Computed values

crystal & space group & case & functional & remark & result & experiment \\
\hline
single bismuth atom adsorbed on a suspended InSe monolayer & - & - & r2SCAN+rVV10 & the carrier is lower when delocalised; the same atoms are lower as another defect; such values missed their lab check & ε(0/−) − E$_v$ 2.48 eV; E$_c$ − ε(0/−) -0.41 eV; Fermi-level position of the 0/-1 charge-state transition, with the vacuum level as zero -3.79 eV & - \\
free-standing 2H-phase MoTe$_2$ monolayer with one Te atom replaced by N$_2$ & - & - & HSE06 & such values missed their lab check & ε(2+/+) − E$_v$ -0.17 eV; E$_c$ − ε(2+/+) 1.73 eV; Fermi-level position of the +2/+1 charge-state transition, with the vacuum level as zero -5.38 eV; ε(+/0) − E$_v$ 0.43 eV; E$_c$ − ε(+/0) 1.14 eV; Fermi-level position of the +1/0 charge-state transition, with the vacuum level as zero -4.78 eV & - \\
α-quartz silicon(IV) oxide & - & zinc on the silicon site (Zn$_\text{Si}$), total spin moment of 2 μB in the +2 charge state and 1 μB in the +1 charge state & r2SCAN & it has rearranged away from the named sites; the same atoms are lower as another defect; the spin is unsure; one charge would lose its carrier to a band; this method missed its lab check & ε(2+/+) − E$_v$ -0.72 eV; E$_c$ − ε(2+/+) 7.32 eV & - \\
nitrogen incorporated in place of oxygen in an amorphous oxide of In, Ga and Zn in the atomic ratio 2:2:1 & - & O site, d(In–O) = 2.04, 2.06, 2.07 Å in the defect-free cell & r2SCAN & a learned potential made the glass; not checked against measurements, and a related check on crystals missed; one site in one model & ε(+/−) − E$_v$ 0.37 eV & - \\
tetragonal hafnium(IV) oxide & - & carbon at an interstitial site (C$_\text{i}$) & DD-RSH-CAM & a lower state may be missing; this method missed its lab check & ε(4+/2+) − E$_v$ 4.37 eV; E$_c$ − ε(4+/2+) 2.95 eV; ε(2+/0) − E$_v$ 4.79 eV; E$_c$ − ε(2+/0) 2.53 eV & - \\
gallium mononitride (GaN) & - & cadmium on the gallium site (Cd$_\text{Ga}$) & r2SCAN with HSE06 band edges & may be too deep; the host's gap may be too narrow; this method missed its lab check & ε(0/−) − E$_v$ 0.79 eV; E$_c$ − ε(0/−) 2.42 eV & GaN (P63mc): defect level above the valence band = 550 meV (for Cd, acceptor on Ga site, low concentration), defect level above the valence band = 0.5 eV (for Cd, acceptor, approximate, from broad PL band assuming conduction band to acceptor recombination, photoluminescence) \\
beta-trisilicon tetranitride & - & iron at an interstitial site (Fe$_\text{i}$), total spin moment of 3 μB in the +1 charge state and 2 μB in the 0 charge state & DD-r2SCAN & - & ε(+/0) − E$_v$ 5.52 eV; E$_c$ − ε(+/0) 1.44 eV & - \\
HfZrO4 & Pc & Pt on Hf's site, net spin 1 μB at charge -1 and 0 μB at charge -2, in a metastable form at charge -2 & HSE06 & - & ε(−/2−) − E$_v$ 3.08 eV; E$_c$ − ε(−/2−) 2.54 eV & - \\
rutile tin(IV) oxide & - & manganese on the tin site (Mn$_\text{Sn}$) & HSE06 & less sure for a partly filled d or f shell; the host's gap may be too narrow; this method missed its lab check & ε(0/−) − E$_v$ 2.34 eV; E$_c$ − ε(0/−) 0.52 eV & - \\
ferroelectric lithium metaniobate & R3c & titanium on the niobium site (Ti$_\text{Nb}$) & DD-RSH-CAM & less sure for a partly filled d or f shell; this method missed its lab check & ε(3+/2+) − E$_v$ 1.83 eV; E$_c$ − ε(3+/2+) 4.47 eV & - \\
tetragonal germanium(IV) oxide & - & ruthenium at an interstitial site (Ru$_\text{i}$) & HSE06 & a lower state may be missing; less sure for a partly filled d or f shell; the host's gap may be too narrow; this method missed its lab check & ε(4+/3+) − E$_v$ 0.54 eV; E$_c$ − ε(4+/3+) 3.26 eV; ε(3+/2+) − E$_v$ 1.50 eV; E$_c$ − ε(3+/2+) 2.30 eV & - \\
diamond cubic Si & Fd-3m & Te on Si's site next to a vacancy of Si, net spin 1 μB at charge -1 and 0 μB at charge -2 & DD-r2SCAN & it has rearranged away from the named sites & ε(−/2−) − E$_v$ 1.03 eV; E$_c$ − ε(−/2−) 0.11 eV & - \\
rhombohedral moly disulfide & - & titanium at an interstitial site (Ti$_\text{i}$) & r2SCAN+rVV10 with HSE06 band edges & a lower state may be missing; a charge may not be stable; less sure for a partly filled d or f shell & ε(+/0) − E$_v$ 1.23 eV; E$_c$ − ε(+/0) 0.19 eV & - \\
magnesium monoxide (MgO) & - & phosphorus on the oxygen site (P$_\text{O}$), total spin moment of 2 μB in the +1 charge state and 1 μB in the 0 charge state & HSE06 & - & ε(+/0) − E$_v$ 2.15 eV; E$_c$ − ε(+/0) 4.39 eV & - \\
substitutional Sn on the P site in freestanding single-layer black phosphorus & - & - & dielectric-dependent range-separated hybrid r2SCAN & the same atoms are lower as another defect; a charge is only barely stable; such values missed their lab check & ε(+/0) − E$_v$ 0.05 eV; E$_c$ − ε(+/0) 2.10 eV; Fermi-level position of the +1/0 charge-state transition, with the vacuum level as zero -5.71 eV & - \\
added Al atom in a-MgAl$_2$O$_4$ & - & ensemble mean over amorphous models, lowest-energy site in each & r2SCAN & not checked against measurements; a learned potential made the glass; an electronic state is unsure & ε(+/0) − E$_v$ 4.09 eV & - \\
α-aluminum(III) oxide & R-3c & iridium at an interstitial site (Ir$_\text{i}$), total spin moment of 1 μB in the +2 charge state and 0 μB in the +1 charge state & HSE06 & - & ε(2+/+) − E$_v$ 4.55 eV; E$_c$ − ε(2+/+) 3.56 eV & - \\
4H-carborundum & - & lithium on the carbon site (Li$_\text{C}$), substitutional site 2a, coordination number 4 with Si ligands, mean bond length at the site 1.89 Å & r2SCAN with HSE06 band edges & an unsure finite-size correction; the host's gap may be too narrow & ε(3+/2+) − E$_v$ 1.34 eV; E$_c$ − ε(3+/2+) 1.80 eV & - \\
an adatom of Zr on free-standing monolayer 1T-ZrSe2 & - & - & HSE06 & such values missed their lab check & ε(2+/+) − E$_v$ 0.46 eV; E$_c$ − ε(2+/+) 0.74 eV; Fermi-level position of the +2/+1 charge-state transition, with the vacuum level as zero -5.71 eV; ε(+/0) − E$_v$ 0.71 eV; E$_c$ − ε(+/0) 0.49 eV; Fermi-level position of the +1/0 charge-state transition, with the vacuum level as zero -5.47 eV & - \\
interstitial N inside the layer in free-standing monolayer 1T-SnSe2 & - & - & rev-vdW-DF2 & the same atoms are lower as another defect; such values missed their lab check & ε(2+/+) − E$_v$ -0.54 eV; E$_c$ − ε(2+/+) 1.26 eV; Fermi-level position of the +2/+1 charge-state transition, with the vacuum level as zero -6.72 eV; ε(+/0) − E$_v$ -0.02 eV; E$_c$ − ε(+/0) 0.74 eV; Fermi-level position of the +1/0 charge-state transition, with the vacuum level as zero -6.20 eV & - \\
monoclinic gallium sesquioxide & - & germanium on the gallium site paired with interstitial oxygen (Ge$_\text{Ga}$–O$_\text{i}$), ground-state structure at each charge state q & DD-r2SCAN & its two charges lie on unlike sites or axes; not checked against measurements & ε(+/−) − E$_v$ 3.36 eV; pressure derivative of the (+1/-1) level position above the valence-band maximum 11 meV/GPa; pressure coefficient of the depth of the (+1/-1) charge transition level below the conduction band edge 34 meV/GPa & - \\
anatase titanium(IV) oxide & - & boron on the titanium site (B$_\text{Ti}$) & HSE06 & the host's gap is unsure; not checked against measurements & ε(3+/2+) − E$_v$ 1.05 eV; E$_c$ − ε(3+/2+) 2.63 eV & - \\
substitutional Cr on the W site next to S vacancy in freestanding 2H-WS$_2$ monolayer & - & - & HSE06 & such values missed their lab check & ε(−/2−) − E$_v$ 2.75 eV; E$_c$ − ε(−/2−) -0.39 eV; Fermi-level position of the -1/-2 charge-state transition, with the vacuum level as zero -3.36 eV & - \\
ZnTe & F-43m & C on Zn's site & HSE06 & spin-orbit coupling matters here, and is left out & ε(2−/3−) − E$_v$ 1.75 eV; E$_c$ − ε(2−/3−) 0.57 eV & - \\